Computed values

Crystal	Space group	System	Method	Result
LiCuH2	P4/mmm	-	MACE-MPA-0 (machine-learned potential)	stiffness matrix element C44 29.21 GPa; Poisson's ratio (Voigt–Reuss–Hill average) 0.254; aggregate compressional wave velocity V_P 5.778 km/s; polycrystalline shear wave velocity 3.320 km/s; Debye temperature (elastic) 541.7 K
MgGeO3	C2/m	-	PBEsol	reciprocal of the direction-averaged inverse hole effective mass 2.815 m₀
ordered In0.5Ga0.5As	Cm	-	MACE-MPA-0 (machine-learned potential)	average volume per atom 27 Å3/atom
CoPd	C2/m	(100) in-plane biaxial strain of -1%	PBE	average volume per atom 13 Å3/atom